Formula  Space group  Method  Result
Ni2Hf2Si3  #63  r2SCAN  5d-projected electron count per Hf site in the occupied bands 3.3; occupied Hf 5d band centre relative to EF -3.37 eV; 3d-projected electron count per Ni site in the occupied bands 8.9; occupied Ni 3d band centre relative to EF -2.65 eV; 3p-projected electron count per Si site in the occupied bands 3.0; occupied Si 3p band centre relative to EF -4.55 eV
TaAs2  C2/m  r2SCAN  elastic stiffness constant C11 345 GPa; elastic stiffness constant C12 60.1 GPa; elastic stiffness constant C13 71.7 GPa; elastic stiffness constant C22 242 GPa; elastic stiffness constant C23 85.3 GPa; elastic stiffness constant C33 285 GPa
Ru2Tb3Ge3  #63  r2SCAN  average interband dielectric loss factor ε″ over the 800–2500 nm band 26
AuCuTl2Se4  #82  r²SCAN+rVV10  unscreened plasma frequency 0.35 eV; √⟨v_F²⟩ 2.01 ×10⁵ m/s; resistivity–mean free path product (ρλ) 853 ×10⁻¹⁶ Ω m²; lowest plasma frequency ωp 0.33 eV; ωp,max 0.36 eV; resistivity scaling figure of merit ρλ for the best axis 825 ×10⁻¹⁶ Ω m²
K2ScTiAs2O  Immm  r2SCAN  magnetic moment 0.14 Bohr magnetons per atom
HgSe  #136  r²SCAN+rVV10  mean atoms-in-molecules (AIM) charge on Hg 0.44 e; mean atoms-in-molecules (AIM) charge on Se -0.44 e
GaInAu3Ag  #11  r2SCAN  5p-projected electron count per In site in the occupied bands 2.3; occupied In 5p band centre relative to EF -3.99 eV; 4s-projected electron count per Ga site in the occupied bands 1.4; occupied Ga 4s band centre relative to EF -6.42 eV; 4p-projected electron count per Ga site in the occupied bands 2.3; occupied Ga 4p band centre relative to EF -4.21 eV
ScTe2  #12  r²SCAN+rVV10  B/G ratio 2.37; vl 3.92 km s⁻¹; speed of sound (transverse waves) 2.04 km s⁻¹; mean acoustic wave velocity 2.28 km s⁻¹; T_Debye 228 K; theoretical minimum κL 0.50 W/(m K)
τ-ZrH2P2O8  -  HSE06  calculated Eg 6.42 eV
Bi5Y4La  #71  r²SCAN+rVV10  wavelength at the reflectance minimum 650 nm; reflectance R(λ_dip) 41 %
Ag2RuLa8C  #2  r2SCAN  mean atoms-in-molecules (AIM) charge on La 0.84 e; mean atoms-in-molecules (AIM) charge on Ru -1.85 e; mean atoms-in-molecules (AIM) charge on Ag -1.46 e; mean atoms-in-molecules (AIM) charge on C -1.99 e
SnPt5P  #123  r2SCAN  unscreened plasma frequency 4.16 eV; √⟨v_F²⟩ 5.61 ×10⁵ m/s; resistivity–mean free path product (ρλ) 17.1 ×10⁻¹⁶ Ω m²; lowest plasma frequency ωp 3.88 eV; ωp,max 4.68 eV; resistivity scaling figure of merit ρλ for the best axis 13.3 ×10⁻¹⁶ Ω m²